DFT results

Within TASK, LaCa3NP2 (space group Immm) (remark: doubtful) is found to have a mh* (harmonic average over directions) of 0.495 m_e.

TiCdP2O8 (space group C2/m) was studied in DFT-r2SCAN, where its mh* (harmonic average over directions) equals 2.207 m_e.

Within DFT-HSE06, ordered PbS0.5Te0.5 (space group Cm) is found to have an E_f of -0.5 eV per atom.

AlTi2BaO6 (space group Cm) (-2% strain applied along the [001] axis) was studied in DFT-r2SCAN, where its distance from Ba to its farthest first-shell neighbor equals 2.619 Å and its strain averaged over the two transverse directions equals 0.594 %.

Au2Nb3 (space group I4/mmm) (+3% uniaxial deformation along [001], cell otherwise fixed) was studied in LAK, where its electronic density of states near the Fermi level (within about 0.2 eV) equals 0.686 states/eV per atom.

Within DFT-HSE06, ZnCu2SiS2Se2 (space group Fmm2) (at 8 GPa) is found to have an average volume per atom of 18 Å³ per atom.

Within DFT-r2SCAN, YScSe3 (space group P21/m) is found to have a polycrystalline transverse sound velocity of 2.236 km s⁻¹ and a Debye temperature ΘD from the average sound velocity of 246.6 K.

Within CHGNet 0.3.0 (machine-learned potential), Al3TiHf4 (space group Fmmm) (ε_biax = +3% in the (001) plane) is found to have an elastic strain energy of 11.02 meV atom⁻¹ and a mean in-plane stress (negative in compression) of 3.028 GPa.

Within DFT-r2SCAN, Al4PdAg3Mg2 (space group P1) (+0.8% strain applied along the [100] axis) is found to have a lattice parameter along the a axis of 5.333 Å, a b of 5.294 Å, a cell parameter along the c axis of 6.946 Å, a ρ_calc of 5.707 g/cm^3, a mean NN distance of 2.655 Å and a shortest Pd–X distance (X in the first shell) of 2.514 Å.

In4NSb3 (space group Pmm2) was studied in PET-MAD-S 1.6 (machine-learned potential), where its average volume per atom equals 29 Å³ per atom.

KLiCd3O4 (space group Cm) was studied in DFT-r2SCAN, where its average volume per atom equals 15 Å³ per atom.

DyAuPd4 (space group F-43m) was studied in DFT-PBEsol, where its E_f equals -0.5 eV per atom.